First-principles data

InBiSe2 (space group R3m), neutral Bi interstitial, 28-atom cell / HSE06 / computed HOMO-LUMO gap: 0.000 eV
Cd4 S1 Te4 Zn1 (space group #160), Sb_Te center (site 1 of 4), site fraction 1/16 / LDA (remark: doubtful: the moment doesn't fit the electron count, so bands are partly filled on this k-mesh) / computed HOMO-LUMO gap: 0.000 eV
Ge1 Si1 Sn3 (space group #8) / HSE06 / computed HOMO-LUMO gap: 0.055 eV
chalcostibite CuSbS2, Ti_Cu center, site fraction 1/8 / LDA / computed HOMO-LUMO gap: 0.000 eV
24R-SiC, Ga_Si center (site 3 of 8), 12.5% Ga-doped / PBEsol / computed HOMO-LUMO gap: 0.000 eV
Ba1 O9 Si4 (space group #188), W_Si center (4-fold site), site fraction 1/8 / DD-RSH-CAM / computed HOMO-LUMO gap: 5.167 eV / total magnetization of the cell: 2 Bohr magnetons / highest spin magnetic moment among all atomic sites: 1.022 Bohr magnetons
LaTaO4 (space group Cmc21), Te substituting for Ta, 25% Te / r²SCAN / computed HOMO-LUMO gap: 0.434 eV
Ni1 O6 Ra1 Sr1 W1 (space group #216), N_O center, site fraction 1/24 / PBEsol (remark: not the ground state; doubtful: the moment doesn't fit the electron count, so bands are partly filled on this k-mesh) / computed HOMO-LUMO gap: 0.000 eV
rutile GeO2 (space group #136), Ir_Ge center, site fraction 1/8 / HISS / computed HOMO-LUMO gap: 2.679 eV / total magnetization of the cell: 1 Bohr magnetons / highest spin magnetic moment among all atomic sites: 0.619 Bohr magnetons
As1 Cd2 Sb3 Sn2 (space group #5), Bi_Cd center, site fraction 1/8 / SCAN / computed HOMO-LUMO gap: 0.000 eV
K2PdF6 (space group P-3m1), neutral Pd interstitial, 27-atom cell / HSE06 / computed HOMO-LUMO gap: 1.760 eV
BaCaSn2O6 (space group Pmn21), neutral Sn vacancy, 40-atom cell / HISS / computed HOMO-LUMO gap: 1.449 eV / total magnetization of the cell: 4 Bohr magnetons / highest spin magnetic moment among all atomic sites: 0.799 Bohr magnetons
S3 Se1 Sn1 Zr1 (space group #31), Zr_i[0] center, 24-atom simulation cell / HISS (remark: doubtful: the moment doesn't fit the electron count, so bands are partly filled on this k-mesh) / computed HOMO-LUMO gap: 0.000 eV / total magnetization of the cell: 1 Bohr magnetons / highest spin magnetic moment among all atomic sites: 0.131 Bohr magnetons
stannite Cu2ZnSnSe4, Hf_Cu center, site fraction 1/8 / r²SCAN / computed HOMO-LUMO gap: 0.000 eV
Hf2 Ir1 O8 W1 (space group #65) / AM05 / computed HOMO-LUMO gap: 0.000 eV
K2SCl6 (space group Fm-3m), neutral Cl-on-S antisite, 36-atom cell / HSE06 / computed HOMO-LUMO gap: 0.690 eV / total magnetization of the cell: 1 Bohr magnetons / highest spin magnetic moment among all atomic sites: 0.313 Bohr magnetons
InGaAs2 (space group P-4m2) / PBEsol / computed HOMO-LUMO gap: 0.000 eV
SnGe11 (space group P31m), Sb substituting for Ge (site 3 of 5), 1 in 66 / GFN1-xTB (tight binding) / computed HOMO-LUMO gap: 0.000 eV
Mg1 O6 V2 (space group #15), In_Mg center, site fraction 1/4 / LC-ωPBE (remark: doubtful: the k-mesh, or the interpolation on it, may be too coarse) / computed HOMO-LUMO gap: 2.356 eV
Sn3Ge11Si2 (space group P3m1), neutral Sn-on-Ge antisite (site 3 of 11), 48-atom cell / WC / computed HOMO-LUMO gap: 0.000 eV
Pd1 Se4 Sn1 (space group #12), N_Se center (next to 2 Pd and 1 Sn), site fraction 1/24 / vdW-DF-cx / computed HOMO-LUMO gap: 0.000 eV
As1 Ba2 Bi1 Cd1 (space group #36), Ge_As center, site fraction 1/6 / PBEsol / computed HOMO-LUMO gap: 0.000 eV
Hg2 Se1 Te3 Zn2 (space group #6), V_Hg[0] center (site 4 of 4), 32-atom simulation cell / HSE06 / computed HOMO-LUMO gap: 0.000 eV
Al1 C1 Y3 (space group #221) / r²SCAN+D3(BJ)-ATM / computed HOMO-LUMO gap: 0.000 eV
Al6 As5 Sb1 (space group #6), V_As[0] center (site 2 of 5), 24-atom simulation cell / HSE06 (remark: doubtful: a missing or small moment may come from starting with too little spin, or none) / computed HOMO-LUMO gap: 0.000 eV / total magnetization of the cell: 0.000 Bohr magnetons / highest spin magnetic moment among all atomic sites: 0.000 Bohr magnetons
Hf1 S3 (space group #11), Bi_S center (site 3 of 3), site fraction 1/24 / HSE06+D3(BJ) / computed HOMO-LUMO gap: 0.494 eV / total magnetization of the cell: 1 Bohr magnetons / highest spin magnetic moment among all atomic sites: 0.280 Bohr magnetons
Ti3Al (space group P63/mmc), Rh substituting for Al, 1 in 6 / HSE06 / computed HOMO-LUMO gap: 0.000 eV
Mg1 Sn1 Yb1 (space group #157), Yb_Mg[0] center, 27-atom simulation cell / HSE06 / computed HOMO-LUMO gap: 0.060 eV
Ge1 O8 Zr3 (space group #121), Mo_Ge center, site fraction 1/4 / HISS / computed HOMO-LUMO gap: 4.282 eV / total magnetization of the cell: 2 Bohr magnetons
Ge14 Si1 Sn1 (space group #156) / r²SCAN+rVV10 / computed HOMO-LUMO gap: 0.000 eV
MgAg2SnSe4 (space group I-42m) / HSE06 / computed HOMO-LUMO gap: 1.112 eV
Ga2 Te5 (space group #87), Ta_Te center (3-fold site), site fraction 1/20 / r²SCAN / computed HOMO-LUMO gap: 0.166 eV